First-principles data

* substitutional Ru on Al sites at the Σ3 (112)[1-10] STGB in CsCl-structured RuAl, with 4.59 solute atoms per square nanometre: DFT-r2SCAN shortest Ru-Ru distance 2.55 Å, shortest Ru-Al distance 2.99 Å, Bader charge of the Ru solute -0.07 e, expansion normal to the boundary, relative to the clean one 0.07 Å
* twin boundary on the (42-63) plane of hcp Ru: DFT-r2SCAN shortest Ru-Ru distance 2.33 Å